Calculated properties

GGA-PBEsol predicts that Ru substituting on the Al site at the (211) twin interface in the θ phase CuAl₂ (1 solute atom per 0.74 nm²) (remark: not checked against measurements) has a segregation energy from a substitutional site in bulk CuAl2 (negative if bound) (most stable site) of -1.03 eV.